Crystal  Space group  System  Functional  Remark  Result
SrAl2HfO6  Imm2  (001) in-plane biaxial strain of -0.8%  DFT-PBE  doubtful  orientationally averaged effective hole mass (harmonic average) 1.196 m₀
NaAgO  P-43m  -  SevenNet-l3i5 (machine-learned potential)  -  formation energy -0.57 eV per atom
W2AuAl5  P4/mmm  P = 10 GPa  DFT-PBE  -  average DOS within approximately ±0.2 eV of the Fermi level 0.196 states/eV per atom
Bi4PO4I  C2/m  +2% biaxial strain in the (010) plane  DFT-PBEsol  -  a 12.95 angstrom; b 3.812 angstrom; c lattice constant 8.316 angstrom; D_calc 8.869 g/cc; average nearest-neighbor distance 2.413 angstrom; minimum first-shell coordination distance d_min of Bi 2.208 angstrom
ordered Ba0.5Sr0.5Mg2As2  P-3m1  -  GLLB-SC  -  electron effective mass m* 0.50 m₀
AsSb3SeTe5  Cm  -  PBE+D3(BJ)  -  formation energy -0.05 eV per atom
ZnHfO3  R3c  -  PBE0@PBE  -  computed band gap Eg 6.20 eV
ZrI4 (zirconium tetraiodide)  P-43m  (001) in-plane biaxial strain of +1%  CHGNet 0.3.0+D3(BJ) (machine-learned potential)  -  atomic volume 45.4 Å³/atom